First-principles data

| compound | space group | system | functional | remark | result |
|---|---|---|---|---|---|
| hexagonal Ba₃Ag₄S₅ | P6₃/mmc, no. 194 | - | PET-MAD corrected by r2SCAN+rVV10, by classical dynamics | - | activation energy for Ag diffusion in the perfect crystal from MD with a DFT-corrected potential 0.33 eV; log Ag tracer diffusivity (or upper bound) in the defect-free crystal at 600 K -5.93 log₁₀ of cm²/s; log10 partial ionic conductivity of silver at 600 K with no defects introduced (DFT-corrected force-field MD, value or upper bound) -1.02 S/cm |
| orthorhombic Cs₂Ag₂SnS₄ | Pccm, no. 49 | element: Ag, temperature: 600, vacancies: 0 | PET-MAD corrected by r2SCAN, by classical dynamics | the mean slope of a curved Arrhenius plot | activation energy for Ag diffusion in the perfect crystal from MD with a DFT-corrected potential 0.18 eV |